Computed values

Compound	Space group	Case	Method	Remark	Result
MoNbSe3S	P3m1	-1.5% (0001) biaxial strain	LDA	doubtful: it includes the strain energy of another functional's geometry	E(ε) − E(0) -1.405 meV/atom
ordered Mg0.25Zn0.75O	Amm2	-2.4% axial strain along [010] at fixed cross-section	rigid-ion Morse (force field)	-	E(ε) − E(0) 4.649 meV/atom; uniaxial stress σ (positive in tension) -5.360 GPa